First-principles data

crystal & symmetry & functional & result \\
\hline
LiGaS2 & I-42d & B3LYP & VRH shear modulus G 25.63 GPa; VRH-averaged elastic modulus E 64.59 GPa; C$_{11}$ 66.59 GPa; C$_{12}$ 26.86 GPa; C$_{13}$ 37.58 GPa; C$_{33}$ 69.07 GPa \\
ZnHgCd$_{2}$S$_{4}$ & Pmm2, orthorhombic & Stillinger-Weber (force field) & VRH shear modulus G 30.96 GPa; VRH-averaged elastic modulus E 80.16 GPa; maximum zone-centre vibrational frequency of the computational cell 434.4 cm⁻¹; ν (Hill average) 0.294; longitudinal sound velocity v$_{l}$ (polycrystalline) 4.412 km/s; shear sound speed (polycrystalline) 2.382 km/s \\